{"compound": "HF2⁻-mediated Si–N bond breaking in the Si(NH2)3-NHSiH3 cluster model of silicon nitride in water", "system": "3 additional explicit water molecules, 1 M etchant, associative pathway, not the lowest path found", "method": "r2SCAN-D4/SMD//B3LYP-D4", "remark": "this method missed its lab check; ωB97M-V's Si-N barriers are far below those from measured etch rates", "activation free energy at 25 °C (largest rise from the reactants or any earlier minimum) [kJ/mol]": 65.9}
{"compound": "aqueous cleavage of the Hf-O bond of Hf(OH)3-OTi(OH)3 (a cluster model of doped or mixed HfO2) by HF2⁻", "system": "3 additional explicit water molecules, 1 M etchant, pathway in which the metal first binds the incoming group", "method": "ωB97M-V/C-PCM//B3LYP-D4", "remark": "this method missed its lab check; another path, with a much lower barrier, may be taken instead; the metal has fewer neighbors than in many solids, so may react far more easily than its film; the metal may hold too few waters; ωB97M-V's barriers on metals are below measured ones; forms with a further bridge, which can be much lower, were left out", "activation free energy at 25 °C (largest rise from the reactants or any earlier minimum) [kJ/mol]": 83.3, "log₁₀(k_TST/s⁻¹) per bond (25 °C, [etchant] = 1 M)": -1.8}
{"compound": "cleavage of the Si–Ge bond by NH3 in water for the Si(GeH3)(OH)2-GeH3 cluster model of SiGe", "system": "extra explicit waters: 3, etchant: 1 M, mechanism: associative", "method": "LC-ωPBE-D3(BJ)/SMD//B3LYP-D4", "remark": "this method missed its lab check; ωB97M-V's barriers for Ge and SiGe are far above those from measured etch rates", "activation free energy at 25 °C (largest rise from the reactants or any earlier minimum) [kJ/mol]": 86.8, "log₁₀(k_TST/s⁻¹) per bond (25 °C, [etchant] = 1 M)": -2.4}
{"compound": "scission by aqueous OH⁻ of the Ta–N bond in a TaO(OH)2-NHTaO(OH)2 cluster modeling the oxidized surface of tantalum nitride", "system": "1 M etchant, +3 explicit H2O, hydrolytic cleavage", "method": "PBE0-D3(BJ)/SMD//B3LYP-D4", "remark": "this method missed its lab check; the metal has fewer neighbors than in many solids, so may react far more easily than its film; the metal may hold too few waters; ωB97M-V's barriers on metals are below measured ones; forms with a further bridge, which can be much lower, were left out", "activation free energy at 25 °C (largest rise from the reactants or any earlier minimum) [kJ/mol]": 30.6, "log₁₀(k_TST/s⁻¹) per bond (25 °C, [etchant] = 1 M)": 7.4}
{"compound": "Si–C bond cleavage by aqueous OH⁻ in the low-k organosilicate cluster model SiF3-CH3", "system": "extra explicit waters: 4, etchant: 1 M, mechanism: associative", "method": "LC-ωPBE-D3(BJ)/SMD//B3LYP-D4", "remark": "this method missed its lab check", "activation free energy at 25 °C (largest rise from the reactants or any earlier minimum) [kJ/mol]": 133.2, "log₁₀(k_TST/s⁻¹) per bond (25 °C, [etchant] = 1 M)": -10.5}
{"compound": "neutral Ge–Si bond hydrolysis in GeH(SiH3)(OH)–SiH3 (SiGe cluster model) in water", "system": "pure water, 3 explicit water molecules added, direct adduct-free alternative to the lowest pathway identified", "method": "DLPNO-CCSD(T)/CBS//B3LYP-D4 plus ωB97M-V/SMD solvation", "remark": "this method missed its lab check; rough, as a constrained structure stands in for a saddle; ωB97M-V's barriers for Ge and SiGe are far above those from measured etch rates", "activation free energy at 25 °C (largest rise from the reactants or any earlier minimum) [kJ/mol]": 183.9}
{"compound": "cleavage of the Si–Ge bond by HF in water for the Si(GeH3)2F-GeH3 cluster model of SiGe", "system": "extra explicit waters: 3, etchant: 1 M, mechanism: associative", "method": "PBE0-D3(BJ)/SMD//B3LYP-D4", "remark": "this method missed its lab check; ωB97M-V's barriers for Ge and SiGe are far above those from measured etch rates", "activation free energy at 25 °C (largest rise from the reactants or any earlier minimum) [kJ/mol]": 85.3, "log₁₀(k_TST/s⁻¹) per bond (25 °C, [etchant] = 1 M)": -2.2}
{"compound": "HF2⁻-mediated Si–N bond breaking in the Si(OH)F2-NHSiH3 cluster model of silicon nitride in water", "system": "extra explicit waters: 3, etchant: 1 M, mechanism: associative", "method": "ωB97M-V/C-PCM//B3LYP-D4", "remark": "this method missed its lab check; ωB97M-V's Si-N barriers are far below those from measured etch rates", "activation free energy at 25 °C (largest rise from the reactants or any earlier minimum) [kJ/mol]": 21.3, "log₁₀(k_TST/s⁻¹) per bond (25 °C, [etchant] = 1 M)": 9.1}
{"compound": "H3PO4-assisted attack of water on Si(OH)3-OZr(OH)3 (a cluster representing zirconium silicate) that breaks the Si–O bond in aqueous solution", "system": "extra explicit waters: 3, etchant: 1 M, mechanism: associative", "method": "r2SCAN-D4/SMD//B3LYP-D4", "remark": "this method missed its lab check; the metal has fewer neighbors than in many solids, so may react far more easily than its film; the metal may hold too few waters; forms with a further bridge, which can be much lower, were left out", "activation free energy at 25 °C (largest rise from the reactants or any earlier minimum) [kJ/mol]": 85.5, "log₁₀(k_TST/s⁻¹) per bond (25 °C, [etchant] = 1 M)": -2.2}
{"compound": "the aqueous cleavage of the Si-O bond of Si(OH)3-OSiH3 (a cluster model of SiO2) by HCl", "system": "3 further explicit waters, etchant at 1 mol/L, its parts already together, an alternative to the lowest path found, direct path with no adduct", "method": "r2SCAN-D4/SMD//B3LYP-D4", "remark": "this method missed its lab check", "activation free energy at 25 °C (largest rise from the reactants or any earlier minimum) [kJ/mol]": 97.8}
{"compound": "acid-assisted (H3O⁺) Si–N bond breaking by H2O at Si(NH2)2-NH in the Si3N4 model ring Si(NH2)2NH(SiH2NH) in aqueous medium", "system": "extra explicit waters: 3, etchant: 1 M, mechanism: associative", "method": "ωB97M-V/SMD//B3LYP-D4", "remark": "this method missed its lab check; probably overstates the barrier, as another protonated group would leave first; ωB97M-V's Si-N barriers are far below those from measured etch rates", "activation free energy at 25 °C (largest rise from the reactants or any earlier minimum) [kJ/mol]": 23.1, "log₁₀(k_TST/s⁻¹) per bond (25 °C, [etchant] = 1 M)": 8.7}
{"compound": "the aqueous cleavage of the B-O bond of [B(OH)F2-OSiH3]⁻ (a cluster model of borosilicate glass) by water (helped by H3PO4)", "system": "3 further explicit waters, etchant at 1 mol/L, dissociative path", "method": "LC-ωPBE-D3(BJ)/SMD//B3LYP-D4", "remark": "this method missed its lab check", "activation free energy at 25 °C (largest rise from the reactants or any earlier minimum) [kJ/mol]": 77.9, "log₁₀(k_TST/s⁻¹) per bond (25 °C, [etchant] = 1 M)": -0.9}